DFT results

Si: silicon with 3 H added and 1 Si removed, in charge state +1, structure 14206b / PBEsol / E − E_initial -1.31 eV